r²SCAN on HSE06 geometries gives Ba on Hf's site in monoclinic HfO2 (P21/c) (charge -1, spin 1/2, about C1 symmetry, nucleus: O with 1 O at 2.04 Å and 4 Hf at 2.12 to 2.75 Å, with the most spin) (remark: this charge is never the stable one) an e²qQ/h for ¹⁷O of -7.01 MHz and a spin density integrated over the atom's Voronoi cell of 0.503 electrons.